Simulation summary

SevenNet-l3i5 (machine-learned potential) gives NiTa2Ge2 in C2/m a mean atomic volume of 15.4 Å^3/atom.